Calculated properties

formula  system  method  remark  cross section at the 1st of 5 maxima in the O K-edge NEXAFS spectrum [Mb]  σ_peak (O K-edge, 2nd of 5 peaks) [Mb]  O K-edge XAS peak height (absolute cross section, 3rd of 5 peaks) [Mb]  σ_abs at the 4th of 5 O K-edge maxima [Mb]  σ_abs at the 5th of 5 O K-edge maxima [Mb]
low-density non-crystalline InGaZnO4 (mass density 5.53 g/cm³)  O atom (neighbours Ga at 1.83 Å (which has 4 O), Ga at 1.92 Å (4 O), In at 2.06 Å (5 O); 1.38 Å from the defect) at an O vacancy (charge +2; the missing O was bonded to 1 In, 2 Ga and 1 Zn; nearest metals Ga at 2.1 Å, Ga at 2.2 Å, In at 2.5 Å, Zn at 2.8 Å and Ga at 3.7 Å), 1 eV broadening, energy scale calibrated to ZnO's measured peak  r²SCAN with a full core hole  not checked against measurements; a learned potential made the glass  1.04  0.82  0.63  0.53  0.52